DFT results

Calculations on ternary skutterudite Rh2Ge3Se3(01-12) (R-3) (terminated by a half layer of Rh4Ge2Se2 over 2 Se, from the bulk band edges) with DFT-HSE06 yield a CBM depth below vacuum of 3.72 eV.